Compound & Space group & System & Method & Remark & Result \\
\hline
tetragonal Mg$_{4}$FeRh$_{5}$ & P4/mmm, tetragonal & - & DFT (r2SCAN) & - & E$_{form}$ -0.44 eV per atom \\
Ge & P43212 & (100) surface, 14.8 Å film, hydrogen-capped & WC & - & CBM depth below vacuum 3.92 eV \\
InAlPSb & P3m1 & Bi substituting for Sb (next to 1 Al and 3 In), 1 in 18 & DFT (PBEsol) & - & substitutional energy 0.49 eV \\
hexagonal Mn$_{3}$Ge(0001) slab & P6$_{3}$/mmc, hexagonal & 4.1 Å slab & DFT (r2SCAN) & - & magnetic moment per atom 2.15 Bohr magnetons per atom \\
orthorhombic Pt$_{4}$NiCo$_{5}$ & Cmmm, orthorhombic & - & hybrid DFT (HSE06) & - & cell volume per atom 13.7 Å³ per atom \\
Cs2MnSnTe4 & Fddd & (001) surface, 19.0 Å film & DFT (PBEsol) & - & E$_{surf}$ 0.11 J/m2 \\
Cd2Zn4S3Se3 & Cm & - & SOGGA11-X & - & E$_{onset}$ (α = 10 μm⁻¹) 4.686 eV; R at 589 nm 14.07 %; refractive index at 589 nm 2.200; 589 nm extinction coefficient 0.000; refractive index at 193 nm 2.964; 193 nm extinction coefficient 0.705 \\
monoclinic Sn$_{2}$Si$_{6}$C$_{7}$Ge & Cm, monoclinic & N substituting for C (site 2 of 7), substituted fraction x = 1/14 & rev-vdW-DF2 & - & electronic DOS in a window of about ±0.4 eV centered on the Fermi energy 0.117 states/eV per atom \\
triclinic Ga$_{7}$N$_{2}$P$_{3}$As$_{2}$ & P1, triclinic & neutral native N interstitial, 28 atoms per supercell & DFT-LDA & - & calculated highest occupied to lowest unoccupied eigenvalue gap 0.000 eV \\
Co8NiB2Si4 & I-42m & neutral Ni-on-Co antisite, 30-atom cell & hybrid DFT (HSE06) & - & electronic DOS in a window of about ±0.4 eV centered on the Fermi energy 0.398 states/eV per atom \\
SrPtIn & - & slab model of the (001) surface, thickness: approx. 14 Å, indexing: ordered cell & DFT (r2SCAN) & - & WF 3.59 eV \\
triclinic In$_{2}$Ga$_{6}$AsSe$_{7}$ & P1, triclinic & widely separated impurity pair & r2SCAN+D3(BJ) & - & pairwise interaction energy ΔE$_{int}$ (positive = repulsive) -0.209 eV \\
hexagonal TiMo$_{3}$N$_{4}$ & P6$_{3}$/mmc, hexagonal & S substituting for N (next to 6 Mo), substituted fraction x = 1/16 & DFT (r2SCAN) & - & substitutional energy 1.62 eV \\
monoclinic ScAl$_{3}$Se$_{4}$Te$_{2}$ & C2, monoclinic & - & MACE-MPA-0 (machine-learned potential) & - & E$_{form}$ -0.82 eV per atom \\
orthorhombic MgV$_{4}$O$_{10}$ & Amm2, orthorhombic & W substituting for vanadium (9-fold site), substituted fraction x = 1/12 & DFT (PBEsol) & - & substitutional energy 1.99 eV \\
RbCrI3 & C2/m & - & DFT (r2SCAN) & doubtful & calculated E$_{gap}$ 0.50 eV \\
tetragonal Na$_{2}$CdSiSe$_{4}$(100) slab & I-4, tetragonal & 13.4 Å slab & HSEsol & - & CBM depth below vacuum 3.42 eV \\
orthorhombic Bi$_{3}$InSe$_{6}$ & Cmc2$_{1}$, orthorhombic & Ga substituting for In, substituted fraction x = 1/4 & DFT (r2SCAN) & - & substitutional energy -0.10 eV \\
monoclinic Tl$_{2}$TeCl$_{2}$Br$_{4}$ & C2/m, monoclinic & Pb substituting for Tl, substituted fraction x = 1/8 & MS1 & doubtful: it includes the strain energy of another functional's geometry & substitutional energy 1.15 eV \\
orthorhombic TiNiSi & Pnma & - & HISS & - & electronic DOS in a window of about ±0.4 eV centered on the Fermi energy 0.197 states/eV per atom \\
NiS$_{2}$ & - & Ir substituting for Ni in a sheet, substituted fraction x = 1/8 & r2SCAN+rVV10 & - & WF 5.40 eV \\
hexagonal ZrPd$_{2}$Sb & P6$_{3}$/mmc, hexagonal & As substituting for Sb, substituted fraction x = 1/8 & DFT-LDA & - & electronic DOS in a window of about ±0.4 eV centered on the Fermi energy 0.568 states/eV per atom \\
V$_{5}$GaAl$_{2}$ & - & slab model of the (100) surface, ~9 Å thick ({110} of the parent tetragonal lattice), outermost Al replaced by In & DFT-LDA & - & WF 4.70 eV \\
trigonal TiMo$_{3}$S$_{5}$Se$_{3}$ & P3m1, trigonal & P substituting for Se (site 3 of 3), substituted fraction x = 1/9 & vdW-DF-C09 & - & electronic DOS in a window of about ±0.4 eV centered on the Fermi energy 0.277 states/eV per atom \\